First-principles data

Crystal & Space group & Functional & Real part of the dielectric function at 633 nm & Imaginary part of the dielectric constant at a wavelength of 633 nm \\
\hline
TaInSe$_{4}$ & C2/m, #12 & r²SCAN+rVV10 & 6.9 & 15 \\